Simulation summary

* TaAu (space group Cmme), at 10 GPa: DFT (LDA) calculated band gap 0.0 eV
* B2 VRu (space group Pm-3m), -1.5% biaxial strain in the (110) plane: DFT-HSE06 calculated band gap 0.0 eV [lab value: unstrained VRu (CsCl type, Pm-3m): band gap = 0 eV (a metal, no gap)]
* RbTaF6 (space group Fm-3m, cubic): B3PW91 calculated band gap 8.9 eV
* InGa2P3 (space group Pmm2, orthorhombic), in the unit cell of InGa2As3: DFT-r2SCAN calculated band gap 0.9 eV
* BeZnSTe (space group R3m), +1.6% uniaxial strain along [0001]: LDA (VWN) calculated band gap 0.8 eV
* Ge2SiN4 (space group Imma), -1.5% biaxial strain in the (001) plane: PBEsol+D3(BJ) calculated band gap 2.3 eV
* Sr2GaO3H (space group I4mm): DFT (LDA) calculated band gap 2.6 eV
* Sc2HfIr2 (space group P-3m1, trigonal), uniaxially strained by +1.5% along [11-20]: HSE12s calculated band gap 0.0 eV
* LaNi2Si (space group Pmmn): HSE12 calculated band gap 0.0 eV
* AgBi3O6 (space group P2/m, monoclinic), in the unit cell of CuBi3O6: DFT-HSE06 calculated band gap 1.6 eV
* La2HfZrO7 (space group Cm), at 5 GPa: DD-PBE0 calculated band gap 4.8 eV
* CaSiN2 (space group I-42d): r²SCAN+rVV10 calculated band gap 4.5 eV [lab value: CaSiN2 (orthorhombic, Pbca): optical gap = 4.16 eV (approximate value, diffuse reflection spectrum)]
* Hf2O (space group P-3m1, trigonal), in the unit cell of Ti2O: HISS calculated band gap 0.0 eV
* AlBN2 (space group Pm): DFT-HSE06 calculated band gap 2.6 eV
* Na2LaBiSeS3 (space group Pm, monoclinic): DFT-PBEsol calculated band gap 1.7 eV
* HfTiWPd (space group P4mm, tetragonal), in the unit cell of HfTiNbPd: DFT-HSE06 calculated band gap 0.0 eV